With DFT (PBEsol), we obtain for Co2AlSi2 [P-3m1, no. 164] a ΔEf of -0.6 eV/atom.

Calculations on a sheet of SnGeSSe [Pmc21, no. 26] (layer number N = 1) with DFT (PBE) (remark: doubtful: it includes the strain energy of another functional's geometry) yield a ΔEf of -0.3 eV/atom.

With DFT (PBE), we obtain for Al2SbAs [P-4m2, no. 115] (remark: doubtful: it includes the strain energy of another functional's geometry) a ΔEf of -0.3 eV/atom.

Calculations on CaC2 [I4/mmm, no. 139] with rVV10 (remark: doubtful: it includes the strain energy of another functional's geometry) yield a ΔEf of -0.2 eV/atom. When it is measured, the formation enthalpy is -62.7 kJ/mol (298 K).

Calculations on Ga2AlSb3 [P3m1, no. 156] with PET-MAD-S 1.6 (machine-learned potential) yield a ΔEf of -0.2 eV/atom.

With SCAN, we obtain for Hf3WAl2C2 [P3m1] (remark: doubtful: it includes the strain energy of another functional's geometry) a ΔEf of -0.6 eV/atom.

With DFT (r2SCAN), we obtain for Ga5AlN6 [R3, no. 146] a ΔEf of -0.8 eV/atom.

With DFT (PBE), we obtain for B2NAs [Cm, no. 8] a ΔEf of 0.0 eV/atom.